DFT results

Au₂HfBr₆ (C2/c, No. 15) | r²SCAN+rVV10 | atomic volume 31 Å³ per atom